Computed values

Task: estimate the hybrid DFT (HSE06) result for OsSe2Br12 (space group #12).
Answer: calculated direct band gap 1.37 eV

Task: estimate the DFT (r2SCAN) result for Ba3CaCu (space group #221).
Answer: mean Bader effective charge Q_B of Ba 0.84 e, mean Bader effective charge Q_B of Ca -1.05 e and mean Bader effective charge Q_B of Cu -1.47 e

Q: What does DFT (r2SCAN) give for C14 Laves phase YbCd2?
A: The calculated electronic band gap is 0.00 eV.

Q: What does DFT (r2SCAN) give for BaMn2Sn2 (space group #139)?
A: The real relative permittivity (n² − k²) at 633 nm is 6.2 and the ε_2 at 633 nm is 20.

Task: estimate the r²SCAN + SOC result for C12H14Br2N2O4Zn (space group #2).
Answer: spin-splitting energy ΔE (VB) 0.00 meV, spin-splitting parameter α of the valence band 0.00 eV Å, energy separation of the spin-split conduction bands 0.00 meV and spin-splitting strength α in the conduction band 0.00 eV Å

Q: What does DFT (r2SCAN) give for Ba2RhO4 (space group I41/acd)?
A: The bulk modulus is 112 GPa.

Task: estimate the DFT (r2SCAN) result for PbMgNpO6 (space group P-31c).
Answer: number of 6s electrons per lead atom in filled states 1.0, occupied Pb 6s band centre relative to the VBM -7.47 eV, number of 6p electrons per lead atom in filled states 0.8, occupied Pb 6p band centre relative to the VBM -4.16 eV, number of 6d electrons per neptunium atom in filled states 1.6 and occupied Np 6d band centre relative to the VBM -3.78 eV

Task: estimate the DFT (r2SCAN) result for RbK2LuV2O8 (space group P-3m1).
Answer: volume per atom 16.3 Å^3/atom